{"compound": "MoSSe", "space_group": "P63mc", "system": "2D sheet, N = 3 layers", "method": "LDA", "remark": "doubtful", "electron affinity [eV]": 3.65}
{"compound": "MgO2Zn", "space_group": "P-4m2", "method": "PBEsol", "bulk modulus [GPa]": 131}
{"compound": "SnSiO4", "space_group": "P2", "system": "N substituting for O (site 2 of 6), 8.33% N", "method": "PBE", "remark": "doubtful", "largest spin moment on one atom [μB]": 0.541}
{"compound": "Al2NP", "space_group": "P-4m2", "method": "MACE-MPA-0 (machine-learned potential)", "remark": "doubtful: it relaxed to a cell whose proportions differ from the given one's by over 8%", "formation energy [eV per atom]": -0.86}